First-principles data

* SnSiGe (Cm), (100)-plane biaxial strain: +1.6%, cell clamped out of plane: GFN1-xTB (tight binding) energy relative to the unstrained cell 6.531 meV/atom, mean in-plane stress, positive in tension 2.384 GPa
* Sc4AlN5 (R-3m), (0001)-plane biaxial strain: +3%, cell clamped out of plane: GGA-PBE mean distance to the nearest neighbour 2.254 Å, shortest distance from Sc to its first shell of neighbours 2.280 Å, longest distance from Sc to its first shell of neighbours 2.285 Å
* Co2FeCd (Fm-3m): SevenNet-0 (machine-learned potential) bulk modulus 174 GPa
* Mo2SSe3 (P3m1), under biaxial strain of +1% in the (0001) plane: GFN1-xTB (tight binding) (remark: doubtful: it relaxed to a cell whose proportions differ from the given one's by over 8%) volume 20.0 Å³ per atom
* TiRuO4 (Pmn21), uniaxial [001] strain of -2.25%, laterally clamped: GGA-PBEsol mean distance to the nearest neighbour 1.929 Å, shortest distance from O to its first shell of neighbours 1.895 Å, longest distance from O to its first shell of neighbours 1.964 Å
* GeSi9 (Cm), at a pressure of 3 GPa: LDA (remark: doubtful) mean electron effective mass 0.26 electron masses
* Ca3Ce3Sn2 (Pmmm): PET-OMat-S (machine-learned potential) formation energy -0.29 eV per atom
* Ba2NI (R-3m): SevenNet-0 (machine-learned potential) bulk modulus 36 GPa